α-cristobalite SiO₂(101) with a surface F concentration of 4.9 × 10¹⁴ atoms/cm², etch step (*O)3SiF + CH3F(g) → (*O)2SiF2 + *OCH3 (CH3F breaking the Si-O back bond), A_cell = 1.63 nm² by r2SCAN+rVV10 (remark: charges from the smooth valence density) -> q_Bader(TS) summed over the atoms from the gas -0.10 e, overall Bader (AIM) charge on the atoms of gas-phase origin with the products adsorbed on the surface -0.22 e
hydrogen interstitial in the subsurface region of tetragonal WSi₂(112) (Si-terminated), weakest-bound of 8 H_ads per cell (9.7 nm⁻²) taken to its lowest-energy site with depth between 2.15 and 4.3 Å, the rest remaining H_ads by RPBE on rescaled rev-vdW-DF2 geometries (remark: the same calculation in rev-vdW-DF2 missed its lab check on pure metals) -> E − E(H on surface) 1.45 eV
cyclo[C(CH3)(SiCl2)CHCHCHCH] adsorbed on Si-terminated ZrSi2(021) (axes c < a < b) by rev-vdW-DF2 (remark: this method missed its lab check) -> formation energy relative to CH₄(g), SiH₄(g), HCl(g) and H₂(g) 3.40 eV
amorphous InGaZnO₄ with a low mass density of 5.53 g cm⁻³, In atom (bonded to 5 O; 2.46 Å from the defect) at an O vacancy (charge +2; the missing O was bonded to 1 In, 1 Ga and 2 Zn; nearest metals Ga at 2.4 Å, In at 2.5 Å, Zn at 2.5 Å, Zn at 2.8 Å and Ga at 3.2 Å) by LAK on r2SCAN geometries (remark: such values missed their lab check, which had only other elements; a learned potential made the glass) -> ¹¹⁵In NQCC (C_Q) -376 MHz
2H-tungsten disulfide, C–N defect pair (C_S–N_S), 2H, expt. lattice, -1 charge state by r²SCAN (remark: such values missed their lab check, which had only other elements) -> average change in tungsten 4f binding energy from its perfect-crystal value for 3 atoms 1.9 Å from the defect center (initial-state approximation) -0.63 eV, average change in sulfur 2p binding energy from its perfect-crystal value for 11 atoms 3.5 Å from the defect center (initial-state approximation) -0.50 eV
HNMe2 adsorbed on β-Si3N4(0001) with 6.0 F and 6.0 NH per nm², associative (non-dissociative) adsorption at 0.67 nm⁻² by HSE06-D3//r2SCAN+rVV10 (remark: not checked against measurements) -> energy of adsorption, negative when adsorption is favorable -0.55 eV
the gas-phase dissociation TaF5(SMe2) → TaF4(SMe2) + F by PBE0-D3(BJ)//ωB97X-D3(BJ) (remark: not checked against measurements) -> ΔE_diss(0 K) 6.08 eV
hydroxylated m-HfO₂(1̄11) with terminal and bridging OH coverages of 2.3 and 2.3 nm⁻², surface O atom (bonded to H and Hf, and to Si of the adsorbate; donating an H bond to Cl; 0.1 Å above the adsorbate-free surface's top heavy atom) beside reacted SiH3Cl (split into SiH3 (on Hf and O) and Cl (on Hf)), 0.76 nm⁻² coverage by r2SCAN+rVV10 (remark: other products may be lower) -> bond distance R(O–H) 0.99 Å, bond distance R(O–Hf) 2.18 Å, O–Si(ads) bond length 1.73 Å, H···A contact length of the donated hydrogen bond (A = Cl) 2.13 Å
Cl-covered Ge(111), reaction SiH2Cl2(g) + Cl* → H* + SiHCl3(g) (exchange with a surface group; the two bonds swap partners) at a surface Ge atom, 1.25 nm² cell by HSE06-D3(BJ)//r2SCAN+rVV10 with a ωB97M-V cluster correction (remark: not checked against measurements) -> E_ads before reaction (negative = bound) -0.29 eV, reaction energy ΔE, separated reactants → separated products -0.31 eV, ΔE_rxn from the separated reactants to the adsorbed products, prior to desorption -0.68 eV, E_des of the gaseous product 0.37 eV
gas-phase reaction GaMe2(OiPr) + H2O → GaMe(OH)(OiPr) + CH4 by transition-state theory on CCSD(T)//PBE0-D3(BJ) (remark: not checked against measurements; the barrier from the reactants' complex may be much higher) -> log10(k_obs/s⁻¹) under pseudo-first-order conditions, 100 Pa co-reactant, 200 °C -5.7, log10(k_obs/s⁻¹) under pseudo-first-order conditions, 100 Pa co-reactant, 300 °C -4.3, log10(k_obs/s⁻¹) under pseudo-first-order conditions, 100 Pa co-reactant, 400 °C -3.3
gas-phase reaction In(NMe2)(OiPr)2 → In(OiPr)2 + NMe2 by a collision-limit estimate on r2SCAN-D4//PBE0-D3(BJ) (remark: not checked against measurements) -> upper-limit estimate of log10(k_∞ / s⁻¹) at T = 200 °C -1.4, upper-limit estimate of log10(k_∞ / s⁻¹) at T = 300 °C 2.2, upper-limit estimate of log10(k_∞ / s⁻¹) at T = 400 °C 4.7
a-In–Ga–Zn–O with cation ratio In:Ga:Zn = 4:2:3, O atom (bonded to 1 In and 3 Zn; 3.82 Å from the defect) at an O vacancy holding two H (charge +2; as one H on metal and a hydroxyl; the missing O was bonded to 1 In, 1 Ga and 2 Zn; nearest metals Ga at 1.8 Å, Zn at 2.1 Å, In at 2.5 Å, Zn at 2.9 Å and Zn at 3.5 Å) by LAK on r2SCAN geometries (remark: such values missed their lab check; a learned potential made the glass) -> ¹⁷O C_Q -1.23 MHz
amorphous Ta₂O₅ with 4.7 OH/nm², bis(acetylacetonato)dioxomolybdenum adsorbed, in-plane cell area 1.27 nm² by transition-state theory on optB88-vdW//r2SCAN+rVV10 (remark: not checked against measurements; one patch of a glass that a learned potential made; the slab has a lower form) -> k_B T² d ln k_des/dT for molecular desorption at 250 °C 1.99 eV, log10 of the first-order rate constant for molecular desorption in s⁻¹ at 150 °C -2.1, log10 of the first-order rate constant for molecular desorption in s⁻¹ at 250 °C 2.5, log10 of the first-order rate constant for molecular desorption in s⁻¹ at 350 °C 5.5, log10 of the first-order rate constant for molecular desorption in s⁻¹ at 450 °C 7.7
adatom of Au on the Se face of free-standing Janus 2H-WSSe monolayer by r2SCAN+rVV10 (remark: not checked against measurements) -> neutral-state formation energy with face-centred cubic gold as the reference phase 2.89 eV
[Ni(H₂O)₆]²⁺ + C₃H₄N₂ ⇌ [Ni(C₃H₄N₂)(H₂O)₅]²⁺ + H₂O in water, ligand, in any protonation state: imidazole by PBE0-D3(BJ)/SMD//B3LYP-D4 with no outer waters (remark: the same calculation in ωB97M-V/SMD missed its lab check; the method's mean absolute error on like measurements is 8.8 log units) -> log₁₀ K_bind (25 °C) 6.1
otherwise H-terminated Si(001)-(2×1), reaction PH3(g) → PH2* + H* (dissociative adsorption; PH2 goes to the Si atom and H to the Ge atom) at the two atoms of one dimer (bare Si and bare Ge), in-plane supercell area 2.36 nm² by transition-state theory on RPBE//r2SCAN+rVV10 (remark: r2SCAN+rVV10 missed its lab check on barriers) -> log10(k/s⁻¹) from the adsorbed state at 800 °C 9.4, log10(k/s⁻¹) from the adsorbed state at 1000 °C 9.9